Computed values

compound  symmetry  case  theory  remark  surface energy [J/m²]
Ta₂C  R-3m  (11-20) face, d_slab = 4.6 Å  SevenNet-0 (machine-learned potential)  -  2.82
rock-salt TiN  Fm-3m  (0 0 1) face, d_slab = 10.6 Å  RPBE  doubtful: it includes the strain energy of another functional's geometry  1.12